DFT-HSE06 predicts that O vacancy with added N near the amorphous ZrO$_2$/amorphous Al$_2$O$_3$ interface (0.1 Å from interface 1 on the amorphous Al$_2$O$_3$ side) (remark: one site in one model; a metastable level; this method missed its lab check) has a thermodynamic transition level ε(+1/0) relative to the valence band maximum of amorphous ZrO$_2$ of 2.90 eV.
TASK predicts that near-interfacial V_O in an amorphous ZrO$_2$/SiO$_2$ bilayer, both layers amorphous (4.7 Å from interface 2 in a-ZrO$_2$, coordinated by 2 Zr) (remark: one site in one model; a metastable level in HSE06; the glass itself may hold the carrier; the same calculation in HSE06 missed its lab check) has a thermodynamic transition level ε(+1/0) relative to the valence band maximum of amorphous ZrO$_2$ of 4.01 eV.